First-principles data

We ran LAK on r²SCAN geometries on an In atom (neighbours O at 2.02, 2.03, 2.15, 2.32 and 2.42 Å; nearest metal In at 3.12 Å; 2.77 Å from the defect) at an O vacancy (charge +1; the missing O was bonded to 3 In and 1 Ga; nearest metals In at 2.1 Å, In at 2.3 Å, Ga at 2.7 Å, In at 2.8 Å and In at 3.6 Å) in a-InGaZnO₄ model prepared by cooling at 270 K/ps (remark: not checked against measurements; a learned potential made the glass; it may ionize in a larger cell; the isotropic part lacks core polarization; this form is never the stable one in HSE06) and found that its isotropic hyperfine constant A_iso of ¹¹⁵In is 182 MHz, its principal value of A(¹¹⁵In) with the smallest magnitude is 180 MHz, its middle eigenvalue of the In-115 hyperfine matrix (ordered by magnitude) is 183 MHz and its largest-magnitude eigenvalue of the In-115 hyperfine matrix is 184 MHz.